formula  case  theory  result
polar Pca2₁ orthorhombic Hf0.5Zr0.5O2  no applied stress, one SQS realization with cell contents Hf16Zr16O64  r²SCAN+rVV10  mean net Bader charge of Hf 2.73 e; mean net Bader charge of Zr 2.69 e; mean net Bader charge of O -1.36 e
monoclinic polymorph of HfO2 (space group P21/c)  epitaxially strained to the (101) plane of the polar phase at +2% biaxial strain, in its own lowest-energy orientation  r²SCAN+rVV10  mean net Bader charge of Hf 2.72 e; mean net Bader charge of O -1.36 e